Crystal, Symmetry, System, Theory, Remark, Result
tetragonal Y2NiZn, P4/mmm, -, DFT-r2SCAN, doubtful, average electron speed at the Fermi level 4.369 10⁵ m/s
tetragonal Sr2AgAl, P4/mmm, -, DFT (LDA), -, average electron speed at the Fermi level 3.896 10⁵ m/s
orthorhombic RhPtZnGa, Pmmm, -, MS0, doubtful, average electron speed at the Fermi level 5.857 10⁵ m/s
EuAuGe, P-6m2, -, LDA (VWN), -, average electron speed at the Fermi level 1.998 10⁵ m/s; degree of spin polarisation around E_F 72.96 %; highest spin magnetic moment among all atomic sites 6.638 Bohr magnetons
W2RuPt, P4/mmm, -, SOGGA, -, "average electron speed at the Fermi level 6.356 10⁵ m/s; Drude plasma energy ħω_p averaged over directions 6.367 eV; intraband plasma frequency ω_p (E ∥ ab) 6.508 eV; ħω_p,c 6.075 eV; product of resistivity and electron mean free path, averaged over directions 8.646 10⁻¹⁶ Ω m²; in-plane ρλ product 8.367 10⁻¹⁶ Ω m²"
cubic CeAu2In, Fm-3m, -, DFT (LDA), -, average electron speed at the Fermi level 2.201 10⁵ m/s; degree of spin polarisation around E_F 33.05 %; highest spin magnetic moment among all atomic sites 0.277 Bohr magnetons
orthorhombic AgGe, Cmcm, -, DFT-r2SCAN, doubtful, average electron speed at the Fermi level 9.557 10⁵ m/s
orthorhombic MgZrNi2, Amm2, -, HSEsol+SOC, doubtful, average electron speed at the Fermi level 3.700 10⁵ m/s
tetragonal MoPt2, I4/mmm, -, SCAN, -, average electron speed at the Fermi level 2.647 10⁵ m/s
orthorhombic Ag3In, Pmm2, -, DFT-r2SCAN, "doubtful: the cells may differ in a second way, such as a distortion that only some of them made, so their differences needn't come from the stated change", "average electron speed at the Fermi level 10.59 10⁵ m/s; Drude plasma energy ħω_p averaged over directions 7.963 eV; product of resistivity and electron mean free path, averaged over directions 10.43 10⁻¹⁶ Ω m²"
NbGa, Cmcm, "-1.5% biaxial strain in the (010) plane, other dimensions held", DFT-r2SCAN, -, average electron speed at the Fermi level 4.716 10⁵ m/s; E_strain 9.650 meV/atom; avg. in-plane stress (+ = tension) -6.472 GPa
Sc2AuIn, P4/mmm, at 2 GPa, TASK, doubtful, average electron speed at the Fermi level 4.730 10⁵ m/s
cubic NiF3, Pm-3m, with the lattice vectors of TiF3, DFT-r2SCAN, -, average electron speed at the Fermi level 1.359 10⁵ m/s; degree of spin polarisation around E_F -71.27 %
hcp Co, -, uniaxially strained by +1% along [1-100], mBEEF, doubtful, average electron speed at the Fermi level 3.652 10⁵ m/s
orthorhombic LuSi, Cmcm, with the lattice vectors of HfSi, HISS, doubtful, average electron speed at the Fermi level 5.855 10⁵ m/s
rhombohedral Hf2ZnN, R-3m, "biaxial ε_∥ = +1.2%, (0001) plane", optB86b-vdW, doubtful, average electron speed at the Fermi level 4.400 10⁵ m/s